DFT results

formula & case & method & atomic spin population (Voronoi partitioning) [electrons] & PAW-sphere p spin population of the atom [electrons] \\
\hline
Si (elemental silicon) & Ga-Ga pair (Ga_Si–Ga_Si), charge -1, spin 1/2, about D3d symmetry, nucleus: Si with 4 Si at 2.36 Å, 6.54 Å from the atom with the most spin, mean of 6 alike & HSE & 0.002 & 0.001 \\